{"formula": "BaMgIn", "sg": "Pnma", "xc": "DFT (r2SCAN)", "imaginary part of the interband dielectric function at 3 eV": 11, "imaginary part of the interband dielectric function at 5 eV": 3.3}